Calculated properties

According to DFT-r2SCAN, U2CoS5 (space group C2/c) (+3% biaxial strain in the (001) plane) has a net magnetization of 0.62 μ_B/atom.
According to HSEsol, Zn₃STe₂ (space group C222) (under biaxial strain of -2.25% in the (001) plane, other dimensions fixed) has a calculated direct band gap of 1.251 eV.